Relaxed structures from a DFT study of interstitial O near the interface of amorphous Al2O3 on amorphous In3GaZn2O8

They can include metastable forms and reference structures, such as a clean host or a free molecule. Learned potentials proposed many of the starting structures, and made any amorphous part.

A periodic cell (Al104Ga20In60O317Zn40, charge +1, net moment 1 μB), relaxed in HSE06:
541
Lattice="11 11 0 -11 11 0 0 0 26.1985" pbc="T T T"
O 0.828 4.8 0.039
O -3.471 9.488 0.21
O 0.32 10.082 0.201
O 0.29 21.017 0.206
O 7.536 9.393 0.253
In -2.774 3.521 0.353
In -2.737 14.508 0.446
O 5.483 7.068 0.561
O -5.472 7.171 0.586
In 2.597 14.739 0.665
Zn -4.119 11.223 0.783
Zn 6.977 11.199 0.792
Zn -7.398 11.307 0.772
Zn 3.626 11.311 0.772
In 2.366 3.739 1.024
Ga -5.263 5.296 1.022
O -1.77 16.175 0.992
O -1.936 5.211 1.079
In 3.437 7.433 1.085
O 1.302 7.75 1.117
In -1.632 9.195 1.069
O -4.951 14.186 1.14
O 5.99 14.186 1.099
Ga -5.303 16.207 1.071
In 3.458 18.461 1.107
O 1.299 18.7 1.141
In -1.599 20.053 1.083
In -0.165 6.25 1.276
O 3.869 16.217 1.407
In 0.115 16.984 1.433
O 3.81 5.157 1.461
Zn -0.06 2.046 1.602
Zn 0.091 13.377 1.619
O -1.919 2.221 1.675
O -7.727 9.632 1.74
O 3.276 9.643 1.741
O -1.78 13.239 1.721
O -7.691 12.974 1.919
O 3.303 13.003 1.911
Zn -9.678 9.712 1.97
Zn 1.34 9.732 1.962
O 1.056 14.953 2.263
O -1.605 7.557 2.366
O -5.15 11.13 2.41
O 5.872 11.112 2.388
O -1.507 18.432 2.389
O 1.079 3.355 2.583
O 8.855 10.448 2.589
O -2.149 10.536 2.597
O 0.877 11.766 2.596
O -10.162 11.601 2.661
In 5.386 13.107 2.737
O -4.476 16.657 2.74
Zn -2.532 16.705 2.721
O -4.561 5.651 2.78
Zn -2.619 5.678 2.828
In -5.673 13.116 2.78
O 3.854 7.225 3.133
O -7.064 7.257 3.162
Zn 4.184 16.146 3.416
Zn -2.129 2.655 3.518
Zn 4.139 5.206 3.493
O 0.486 6.398 3.498
Ga -0.669 11.067 3.54
Ga 2.379 12.512 3.49
Ga -8.768 12.597 3.483
O 0.236 9.407 3.623
In 4.216 9.375 3.602
In -6.772 9.467 3.594
Zn -2.119 13.683 3.558
O 0.602 17.45 3.616
Ga 10.26 10.926 3.681
O 0.237 20.319 3.678
O -3.85 12.957 3.942
O -1.618 4.443 4.049
O 7.153 12.923 3.957
O -1.549 15.475 4.019
Ga -0.833 7.692 4.08
In 7.228 10.673 4.129
Ga -0.77 18.668 4.117
Zn 2.216 7.042 4.244
O 6.114 8.896 4.173
O -4.893 8.957 4.213
In -3.756 10.709 4.165
O 4.728 14.443 4.153
O -6.258 14.52 4.178
O 3.522 11.288 4.295
O -7.49 11.384 4.267
In 0.675 15.399 4.313
Zn 2.352 18.061 4.308
In 0.576 4.356 4.35
O -0.958 1.471 4.609
In -4.635 6.927 4.593
In 6.463 6.883 4.597
O -0.963 12.462 4.642
O 2.593 5.228 4.827
O 2.706 16.226 4.832
O -2.5 7.103 4.945
O 1.779 13.545 4.893
O 1.782 2.521 5.025
O -2.442 18.131 4.987
O 2.881 8.621 5.206
O -8.056 8.677 5.242
Zn 1.146 9.446 5.393
Zn 1.184 20.428 5.421
O 8.902 10.175 5.499
O -2.182 10.157 5.596
In -4.694 13.877 5.621
In 6.288 13.872 5.601
O -4.192 4.985 5.677
O -4.118 15.986 5.682
O -0.19 8.033 5.844
O -0.156 19.038 5.924
O 6.362 11.444 5.989
Zn -6.692 11.523 6.027
O -4.652 11.508 6.002
Zn 4.337 11.479 6.043
In -2.093 4.959 6.072
In -2.016 15.933 6.07
In 3.074 3.862 6.242
O 5.132 6.889 6.22
O 0.054 4.833 6.305
O -5.847 6.943 6.298
In 3.096 14.865 6.255
O 0.136 15.822 6.287
In -1.853 12.024 6.514
In 9.142 12.056 6.474
Zn 1.149 12.572 6.537
Zn 1.176 1.533 6.613
O -6.486 13.402 6.621
O 4.507 13.364 6.608
O -2.916 2.936 6.753
In -2.139 8.39 6.826
O -2.891 13.932 6.761
In -2.089 19.387 6.817
O -9.85 10.606 6.896
O 1.123 10.63 6.863
Zn 0.337 6.55 7.073
In 3.857 8.197 7.092
In -7.118 8.267 7.14
Zn 0.384 17.531 7.098
Zn -5.168 5.453 7.32
Zn -5.151 16.45 7.301
O -0.417 1.997 7.532
O -0.414 13.04 7.499
O -1.704 6.407 7.628
O 4.312 10.225 7.568
O -6.69 10.301 7.599
O -1.645 17.375 7.639
O 2.114 2.815 7.811
O 2.116 13.791 7.777
O 1.756 7.734 7.851
O 7.191 8.702 7.911
O 1.782 18.736 7.893
O -3.841 8.744 7.958
In 6.438 10.719 7.994
In -4.57 10.761 8.009
O 4.152 4.714 8.072
O 4.149 15.684 8.089
Ga 0.916 9.449 8.226
Ga 0.923 20.434 8.257
O 8.356 11.519 8.377
O -2.645 11.552 8.431
In -6.995 13.527 8.711
In 4.003 13.493 8.704
O -0.831 9.096 8.756
O -0.832 20.124 8.807
O -4.203 4.796 8.924
O -5.045 12.714 8.945
O 5.953 12.682 8.93
In -3.229 13.777 8.864
In 7.768 13.754 8.851
O -4.187 15.822 8.914
In 0.351 3.003 9.131
In 0.353 13.98 9.132
O -6.636 8.028 9.229
O 4.385 7.957 9.174
Zn -2.395 5.579 9.254
Zn -2.367 16.577 9.252
O -1.584 3.831 9.711
O -1.577 14.826 9.749
Zn 2.216 7.491 9.809
In 6.553 8.087 9.806
O 1.827 9.601 9.829
In 3.969 10.031 9.823
Zn 2.253 18.502 9.841
In -4.463 8.136 9.856
O -9.176 9.634 9.859
In -7.04 10.09 9.864
O 3.302 11.983 9.941
In 4.763 5.232 10.03
O -7.709 12.045 9.989
O 6.079 10.106 10.132
In 4.785 16.199 10.052
O -4.927 10.162 10.183
In -1.759 11.112 10.238
In 9.274 11.079 10.17
Ga -0.892 8.052 10.325
O -0.098 12.263 10.331
O -0.12 1.3 10.361
O 1.779 3.783 10.407
O -2.536 7.191 10.399
O 1.748 14.777 10.428
O -2.521 18.182 10.409
Ga -0.879 19.052 10.364
O 0.473 6.902 10.627
Zn -9.46 11.442 10.674
Zn 1.565 11.42 10.653
O 4.564 14.244 10.709
O -6.415 14.279 10.714
O 0.496 17.916 10.662
Zn 5.937 12.639 10.921
Zn -5.069 12.67 10.94
O -3.046 12.706 10.926
O 7.963 12.666 10.875
O 3.168 6.337 11.049
O -5.029 6.509 11.13
O 5.977 6.503 11.131
O 3.178 17.311 11.065
O -1.192 9.51 11.51
O -1.178 20.518 11.529
Ga -8.046 13.836 11.576
Ga 2.942 13.851 11.591
In -1.803 2.964 11.881
In 1.377 5.344 11.853
In -1.821 14.006 11.934
In 1.365 16.348 11.884
O -7.287 9.532 12.021
O 3.72 9.525 12.001
Zn -3.174 6.418 12.154
Zn -3.178 17.446 12.171
In -6.543 7.478 12.298
In 4.464 7.476 12.29
O -8.895 12.359 12.315
O 2.104 12.36 12.294
O -0.179 3.997 12.433
O -0.208 15.034 12.515
O -3.062 4.552 12.608
O -4.795 8.537 12.735
O 6.206 8.533 12.739
O -5.658 12.214 12.699
O 5.35 12.212 12.684
O -3.048 15.597 12.711
O 2.883 4.163 12.847
Zn -5.49 10.325 12.778
Zn 5.507 10.325 12.791
O 2.879 15.166 12.864
O -0.969 1.422 13.317
Ga -1.097 8.967 13.296
O -0.97 12.429 13.313
Ga -1.076 19.987 13.314
O -2.327 7.591 13.508
O -2.305 18.603 13.519
Ga 0.849 1.463 13.609
In 2.453 9.447 13.643
Ga 0.853 12.466 13.6
O 0.61 8.397 13.732
In -8.532 9.467 13.68
O 0.621 19.411 13.771
O 0.856 5.69 13.999
O 3.387 7.525 14.003
O 0.87 16.7 14.041
O 3.404 18.55 14.026
Al -0.057 4.229 14.154
Ga -5.101 12.99 14.233
Ga 5.91 13.044 14.193
O 5.678 14.886 14.24
Al -0.026 15.233 14.242
Al -3.484 4.224 14.288
O -5.377 14.842 14.283
Al -3.598 15.203 14.323
Zn 3.801 4.461 14.408
Zn 3.85 15.474 14.396
O 1.353 10.967 14.547
O -3.295 13.428 14.47
O 7.713 13.424 14.451
In -3.887 8.53 14.601
In 7.137 8.549 14.588
O -9.637 10.985 14.585
O 0.945 2.91 14.743
O -4.66 10.484 14.69
O 6.374 10.49 14.671
O -1.586 9.948 14.809
O 9.43 9.959 14.833
O 0.976 13.889 14.755
Al 0.736 7.104 14.946
O -1.564 4.501 15.037
Al 0.746 18.116 14.981
In -1.831 12.098 15.216
In 9.153 12.106 15.215
O -1.444 15.447 15.305
O -3.728 5.711 15.356
O -3.704 16.649 15.429
O 3.052 9.384 15.714
Al 3.624 7.638 15.841
O -7.935 9.402 15.75
O 4.046 5.784 15.922
Al -2.035 5.982 15.94
O -0.806 7.274 15.853
Al -7.361 7.651 15.869
O 5.626 7.69 15.928
O 5.267 12.597 15.924
O 4.059 16.79 15.915
O -0.796 18.278 15.894
O -5.378 7.701 15.965
O -5.738 12.577 15.969
Al -2.028 16.997 16.041
O 1.909 6.884 16.215
Al 1.821 10.541 16.25
O 1.928 17.901 16.237
O 3.016 3.542 16.295
Al -1.242 8.982 16.29
Al -9.178 10.548 16.291
Al -4.838 11.067 16.319
Al 6.165 11.1 16.285
O 3.041 14.548 16.286
Al -1.228 19.993 16.312
Al -5.227 5.874 16.405
Al 5.754 5.883 16.43
Al 1.221 2.663 16.501
Al 1.264 13.655 16.521
O -2.927 8.5 16.618
O 8.081 8.484 16.606
O -0.61 2.095 16.689
Al 2.373 5.208 16.716
O -0.574 13.062 16.695
Al 2.405 16.216 16.707
O -3.148 11.412 16.78
O 7.843 11.425 16.794
O 0.278 9.747 16.921
O -8.961 12.169 16.913
O 2.094 12.151 16.864
Al -6.455 13.885 16.974
Al 4.567 13.891 16.953
O 0.698 15.345 17.035
O 0.283 20.75 16.966
O 0.658 4.333 17.053
O 5.752 15.205 17.232
Al -1.199 14.65 17.257
O -5.282 15.216 17.267
Al -1.216 3.615 17.398
Al 6.523 8.334 17.448
O -5.495 9.866 17.43
O 5.482 9.884 17.36
O -2.104 5.194 17.523
Al -4.458 8.289 17.5
O -2.94 13.929 17.739
O -2.101 16.234 17.652
O 3.849 7.782 17.848
O 8.053 13.919 17.829
O -7.152 7.77 17.875
O -4.367 6.429 17.973
O -4.381 17.473 17.972
Al -3.716 4.492 18.114
Al -3.73 15.47 18.112
O -8.417 10.288 18.236
O 2.578 10.28 18.212
Al 4.076 9.44 18.312
Al -3.051 12.283 18.305
Al 7.93 12.266 18.342
Al -6.927 9.421 18.35
O 4.217 13.058 18.445
O 2.538 5.341 18.467
O -6.792 13.046 18.467
O 2.563 16.332 18.461
Al 0.816 9.655 18.657
Al -8.471 12.16 18.738
Al 2.556 12.157 18.694
Al 0.834 20.671 18.713
O 1.452 13.603 18.776
O 1.445 2.619 18.855
Al 2.686 7.013 18.927
Al 1.101 15.405 19.049
Al 2.697 17.992 18.962
Al 1.087 4.414 19.091
O 1.302 8.039 19.145
O -0.778 14.538 19.108
O -0.797 3.539 19.189
O 6.851 8.674 19.187
O -4.486 11.67 19.155
O 6.473 11.666 19.157
O 1.33 19.048 19.195
O -4.161 8.563 19.25
O -0.863 9.136 19.279
O -0.845 20.142 19.316
O 0.02 5.8 19.447
O -1.672 11.941 19.357
O 9.329 11.934 19.377
O 0.062 16.808 19.445
O 0.776 11.247 19.535
Al -0.109 12.901 19.486
Al -0.11 1.899 19.556
O -10.221 11.256 19.609
Al -3.768 17.984 19.628
Al -3.784 6.831 19.7
O -3.485 4.782 19.875
Al -0.349 7.482 19.918
Al -5.918 12.475 19.928
O -3.548 15.679 19.875
Al -1.558 16.071 19.855
Al -0.339 18.483 19.913
Al -1.56 5.074 19.991
Al 5.071 12.606 19.958
O -2.087 17.831 19.995
O -2.082 6.844 20.084
O -6.482 9.37 20.142
O 4.527 9.436 20.101
Al -4.623 9.979 20.298
Al 6.375 10.09 20.257
Al -1.529 10.413 20.252
Al 9.498 10.422 20.29
O -7.616 11.871 20.393
O 3.346 11.935 20.392
O 3.407 6.882 20.529
O 3.418 17.821 20.565
O 5.984 6.56 20.803
O 1.784 4.414 20.938
O -5.087 6.414 20.855
O 1.823 15.358 20.896
O 5.903 13.897 20.958
O 7.969 10.248 21.064
O -3.034 10.268 21.078
O -5.267 13.787 21.108
O 0.436 12.949 21.24
Al -4.792 15.832 21.223
O 0.39 1.987 21.286
Al -6.185 7.791 21.295
Al 4.796 7.858 21.255
Al 6.132 15.682 21.319
Al 0.949 11.241 21.426
O -5.415 11.335 21.359
O 5.567 11.44 21.374
O 2.069 9.877 21.534
Al -7.254 10.468 21.514
Al 3.787 10.537 21.462
Al 2.922 5.597 21.623
O 0.161 7.464 21.627
O -8.983 9.884 21.575
Al -10.072 11.293 21.584
O -1.166 15.675 21.56
Al 2.926 16.533 21.645
O 0.096 18.493 21.643
O -1.129 4.643 21.669
O -0.593 10.459 21.722
O 10.388 10.469 21.802
O 4.445 4.728 21.915
O -4.812 8.776 21.939
O 6.099 8.887 21.939
Al 1.344 3.16 22.104
Al 1.364 14.131 22.067
O 4.337 15.605 22.219
Al 6.488 12.749 22.286
Al 1.688 8.209 22.381
Al -4.377 12.499 22.353
Al -6.514 14.079 22.427
Al 1.663 19.224 22.384
Al 0.093 16.789 22.468
Al 0.124 5.788 22.553
O 3.599 8.325 22.567
O -7.387 8.374 22.57
Al -3.45 9.569 22.646
Al 7.495 9.599 22.625
O -2.804 13.292 22.685
O 8.154 13.303 22.698
O -8.107 13.476 22.717
O -3.816 4.876 22.825
O 1.891 6.36 22.83
O -3.832 15.888 22.778
O 1.858 17.37 22.78
Al -2.155 15.202 22.95
Al -2.179 4.104 22.997
O 2.741 13.437 23
O 3.98 10.939 23.275
O -7.031 11.026 23.281
O 0.627 15.089 23.311
O 0.693 4.056 23.439
Al -0.554 10.047 23.409
O 1.009 11.454 23.416
O -9.89 11.705 23.422
O -2.149 19.797 23.435
Al -0.718 20.858 23.416
O -2.018 8.94 23.468
O -4.039 11.04 23.535
Al 4.121 14.418 23.512
O 7.025 11.079 23.575
O -5.43 13.362 23.622
O 5.567 13.409 23.676
O -1.255 16.858 23.697
O -1.189 5.935 23.766
O 0.724 8.852 23.861
Al 2.647 11.875 23.865
Al -8.257 12.095 23.949
O 0.713 19.898 23.864
O 4.938 6.425 23.993
O -6.015 6.488 24.013
Al -4.482 5.792 24.211
Al -6.919 7.923 24.203
Al 4.096 7.894 24.184
Al 8.506 12.429 24.227
Al -4.552 16.705 24.202
Al -5.64 10.8 24.34
Al 5.396 10.773 24.334
Al -2.301 12.656 24.273
Al -1.786 7.416 24.397
Al -1.855 18.302 24.427
O 9.816 11.238 24.489
O -1.654 3.361 24.613
O -1.154 11.353 24.559
O -1.631 14.396 24.579
O -3.486 7.159 24.803
O -5.694 9.116 24.834
O 5.355 9.065 24.805
O -3.527 18.013 24.875
Al 0.082 3.71 25.035
Al 0.107 14.842 24.954
O -7.961 13.796 25.223
O 2.782 8.036 25.335
Al -10.442 11.489 25.251
Al 0.545 11.602 25.342
O 3.982 14.364 25.293
O 2.753 18.995 25.332
O -8.645 11.39 25.52
O 2.35 11.579 25.538
Al -5.161 13.595 25.477
O -6.868 14.464 25.489
O -4.499 15.493 25.487
O -4.44 4.653 25.559
Al 1.002 8.459 25.612
O -3.48 12.804 25.597
O 7.446 12.762 25.617
Al 5.659 13.547 25.571
Al 0.97 19.398 25.625
O -0.788 18.744 25.738
O -0.778 7.781 25.809
Al -4.505 8.222 25.805
Al 6.488 8.151 25.828
O 5.175 11.735 25.806
O -5.803 11.822 25.791
O 0.454 13.315 25.841
O 0.395 2.159 25.876
O 1.027 15.927 25.978
